Relaxed structures from a DFT study of one H2S molecule on free-standing graphene with a ten-atom hole (two fused rings) whose 8 rim atoms each carry one H

They can include metastable forms, forms that only their symmetry keeps from distorting, and reference structures, such as a clean host or a free molecule. Many lattices were held, and may come from another functional. Learned potentials proposed many of the starting structures, and made any amorphous part.

A sheet (86 C, 10 H and 1 S atoms), relaxed in r2SCAN+rVV10:
97
Lattice="14.7362 8.508 0 -14.7362 8.508 0 0 0 14" pbc="T T F"
H 0.98 15.097 5.64
H -12.584 8.629 5.688
C 1.891 14.519 5.732
C -11.642 6.726 5.784
C -11.626 8.129 5.772
C 1.851 13.139 5.831
C -10.416 6.019 5.886
C -9.201 6.737 5.938
C -9.208 8.152 5.936
C -10.452 8.851 5.881
C 0.6 12.407 5.884
C 3.077 12.414 5.909
C -0.616 13.067 5.9
C 4.306 13.115 5.925
H -0.615 14.144 5.853
H 2.186 1.975 5.998
C 3.119 2.515 6.003
C 5.53 3.906 6.031
C -7.98 4.612 6.022
C -7.973 6.029 6
C -6.754 6.738 6.032
C -6.758 8.157 6.019
C 3.076 8.164 6.049
C -7.983 8.862 5.984
C -5.528 8.863 6.038
C -0.611 8.863 6.047
C 1.844 8.873 6.03
C 4.301 8.871 6.044
C -10.441 10.301 5.951
C -7.979 10.286 5.993
C -5.527 10.279 6.03
C -3.075 10.277 6.034
C -0.613 10.282 5.999
C 1.844 10.283 5.979
C 4.298 10.29 6.014
C -9.205 10.998 5.989
C -6.758 10.99 6.021
C -4.301 10.984 6.033
C -1.844 10.985 6.004
C 0.614 10.989 5.954
C 3.074 10.997 5.968
C 5.528 10.996 6.026
C -6.758 12.412 6.044
C -4.303 12.406 6.041
C -1.836 12.4 5.977
C 5.534 12.407 5.993
C -3.083 13.119 6.031
C -6.755 3.906 6.079
C 3.086 3.907 6.061
C -5.532 4.619 6.106
C 1.838 4.626 6.113
C 4.306 4.62 6.054
C 6.761 4.614 6.052
C -5.527 6.03 6.079
C -3.072 6.028 6.128
C -0.611 6.036 6.136
C 1.846 6.04 6.095
C 4.304 6.042 6.069
C 6.76 6.036 6.076
C 9.208 6.027 6.097
C -4.296 6.735 6.091
C -1.841 6.742 6.118
C 0.616 6.743 6.1
C 3.078 6.748 6.071
C 5.529 6.747 6.072
C 7.982 6.739 6.098
C 10.444 6.725 6.125
C -4.299 8.155 6.063
C -1.842 8.153 6.076
C 0.614 8.163 6.058
C 5.53 8.162 6.068
C 7.985 8.163 6.11
C -3.074 8.862 6.059
C 6.76 8.869 6.085
C 9.21 8.874 6.145
C 6.755 10.288 6.072
C 9.202 10.289 6.147
C 7.975 10.997 6.1
C -5.527 13.119 6.062
C -3.115 14.511 6.083
H -2.182 15.052 6.092
C -3.092 1.79 6.242
C -4.319 2.499 6.183
H 0.617 2.882 6.205
C -4.304 3.91 6.158
C -1.848 3.883 6.216
C 0.618 3.96 6.172
C -3.075 4.61 6.169
C -0.598 4.617 6.184
C 10.454 8.175 6.177
C 11.63 8.896 6.243
H -0.976 1.917 6.323
C -1.886 2.502 6.27
H 12.591 8.399 6.293
H 1.212 15.814 8.179
H -0.529 14.991 8.316
S -0.047 16.243 8.36

A sheet (86 C, 10 H and 1 S atoms), relaxed in r2SCAN+rVV10:
97
Lattice="14.7362 8.508 0 -14.7362 8.508 0 0 0 14" pbc="T T F"
H -12.588 8.639 5.634
H 0.972 15.102 5.607
C -11.632 8.139 5.746
C 1.882 14.527 5.729
C -11.65 6.736 5.778
C -10.426 6.03 5.907
C -10.461 8.862 5.875
C 0.589 12.419 5.941
C 1.84 13.15 5.863
H 2.174 1.986 5.967
C 3.107 2.526 5.994
C -7.985 6.04 6.045
C -9.211 6.748 5.966
C -9.218 8.163 5.955
C -7.994 8.874 6.018
C -10.452 10.312 5.95
C -7.99 10.298 6.029
C 1.832 10.295 6.026
C -9.216 11.01 6.012
C 0.602 11.001 6.007
C 3.062 11.008 6.016
C 3.066 12.425 5.95
C 5.522 12.418 6.044
C -0.626 13.08 5.989
C 4.295 13.126 5.963
H -0.625 14.159 5.962
C -6.767 3.917 6.147
C 3.074 3.917 6.072
C 5.518 3.917 6.064
C -7.991 4.623 6.078
C 1.827 4.636 6.136
C 4.294 4.63 6.082
C 6.749 4.625 6.105
C -5.538 6.042 6.141
C 6.749 6.047 6.138
C 1.834 6.051 6.129
C 4.292 6.052 6.109
C -6.765 6.749 6.085
C 0.604 6.754 6.144
C 3.066 6.759 6.109
C 5.518 6.758 6.126
C -6.769 8.169 6.067
C -4.31 8.166 6.126
C -1.853 8.164 6.137
C 0.602 8.174 6.106
C 3.064 8.175 6.094
C 5.518 8.173 6.127
C -5.539 8.875 6.096
C -3.085 8.874 6.124
C -0.623 8.874 6.103
C 1.832 8.884 6.075
C 4.289 8.882 6.096
C -5.538 10.291 6.093
C -3.086 10.29 6.108
C -0.625 10.295 6.062
C 4.286 10.301 6.067
C 6.743 10.299 6.141
C -6.769 11.001 6.076
C -4.312 10.996 6.108
C -1.855 10.998 6.081
C 5.517 11.007 6.084
C -6.769 12.423 6.108
C -4.314 12.418 6.131
C -1.846 12.413 6.073
C -5.538 13.131 6.146
C -3.094 13.131 6.141
H 0.606 2.892 6.228
C -4.316 3.922 6.234
C 0.607 3.97 6.204
C -5.544 4.631 6.175
C -3.086 4.622 6.24
C -0.609 4.628 6.235
C -3.083 6.04 6.192
C -0.623 6.047 6.188
C 9.196 6.038 6.19
C -4.308 6.747 6.154
C 10.432 6.736 6.24
C -1.853 6.753 6.177
C 7.97 6.75 6.179
C 7.973 8.175 6.194
C 6.748 8.88 6.156
C 9.197 8.885 6.241
C 9.19 10.3 6.235
C 7.962 11.009 6.175
C -3.126 14.522 6.214
C -3.105 1.802 6.343
C -4.332 2.51 6.272
C -1.859 3.895 6.287
C 10.441 8.186 6.29
H -2.193 15.062 6.252
H -0.989 1.929 6.419
C -1.899 2.514 6.361
H 12.577 8.411 6.424
C 11.617 8.908 6.361
H 0.759 15.204 8.149
H -13.468 8.551 8.218
S 0.131 16.366 8.393

A sheet (86 C, 10 H and 1 S atoms), relaxed in r2SCAN+rVV10:
97
Lattice="14.7362 8.508 0 -14.7362 8.508 0 0 0 14" pbc="T T F"
S -14.143 8.674 5.629
H -13.023 9.412 5.633
H 1.274 16.072 5.951
H -1.007 1.907 7.577
C -1.917 2.491 7.637
H 12.559 8.389 7.572
C 11.598 8.885 7.633
H 0.586 2.867 7.75
C -1.879 3.872 7.708
C 10.423 8.163 7.704
C 11.613 10.288 7.652
C 10.386 10.995 7.722
C -4.335 3.899 7.76
C 0.587 3.945 7.783
C -5.563 4.607 7.82
C -3.106 4.599 7.755
C -0.628 4.605 7.756
C -3.103 6.017 7.802
C -0.641 6.024 7.805
C 9.177 6.015 7.802
C -4.327 6.724 7.841
C -1.872 6.73 7.816
C 0.585 6.731 7.846
C 7.95 6.727 7.812
C 10.413 6.713 7.755
C 7.954 8.152 7.797
C 6.728 8.857 7.835
C 9.179 8.862 7.752
C 6.724 10.276 7.85
C 9.171 10.277 7.758
C 7.943 10.986 7.817
C 7.95 12.402 7.847
C -5.558 13.108 7.846
C -3.147 14.498 7.787
H -2.214 15.038 7.76
C 3.054 3.893 7.92
C 5.499 3.894 7.928
C 1.807 4.612 7.853
C 4.274 4.607 7.909
C 6.73 4.602 7.886
C -5.557 6.019 7.855
C 1.815 6.027 7.86
C 4.272 6.029 7.88
C 6.729 6.024 7.851
C -6.784 6.726 7.912
C 3.047 6.736 7.88
C 5.498 6.735 7.863
C -6.788 8.145 7.929
C -4.329 8.143 7.868
C -1.872 8.141 7.856
C 0.583 8.151 7.883
C 3.045 8.152 7.895
C 5.498 8.15 7.862
C -5.558 8.852 7.899
C -3.104 8.85 7.869
C -0.642 8.851 7.887
C 1.813 8.861 7.913
C 4.27 8.859 7.892
C -5.557 10.267 7.9
C -3.105 10.266 7.885
C -0.644 10.271 7.927
C 4.267 10.279 7.922
C -6.788 10.978 7.918
C -4.332 10.973 7.885
C -1.874 10.974 7.911
C 5.497 10.984 7.906
C -6.789 12.4 7.885
C -4.334 12.394 7.862
C -1.866 12.389 7.919
C 5.503 12.396 7.947
C -3.114 13.108 7.855
C 6.726 13.108 7.916
H 2.153 1.962 8.039
C 3.087 2.502 8.005
C -8.003 6.017 7.951
C -9.23 6.725 8.032
C -9.236 8.14 8.044
C -8.012 8.851 7.979
C -8.009 10.275 7.967
C 1.813 10.272 7.96
C -9.235 10.987 7.984
C 0.583 10.978 7.978
C 3.043 10.986 7.971
C 0.57 12.397 8.04
C 3.046 12.403 8.035
C -0.646 13.055 7.996
C 4.275 13.104 8.026
H -0.645 14.134 8.018
C -10.478 8.839 8.13
C -10.471 10.289 8.051
C 1.82 13.128 8.113
C 4.291 14.515 8.086
C 1.861 14.507 8.242
C 3.067 15.222 8.213
C -11.649 8.117 8.26
H -12.603 8.618 8.371
H 0.95 15.083 8.356
